Calculated properties

- YPdSb in F-43m, (110) surface: r²SCAN+rVV10 surface energy 1.4 J/m2
- orthorhombic ScPt2Si in Cmcm, (112) slab: r²SCAN surface energy 1.7 J/m2